DFT results

- Al$_2$Ru$_3$Nb [Cmmm]: rev-vdW-DF2 electronic DOS in a window of about ±0.4 eV centered on the Fermi energy 0.385 states/eV per atom
- TaSiC$_2$ [P3m1], carbon-site nitrogen (next to 1 Si and 3 Ta), 1-in-16 replacement: optB88-vdW electronic DOS in a window of about ±0.4 eV centered on the Fermi energy 0.274 states/eV per atom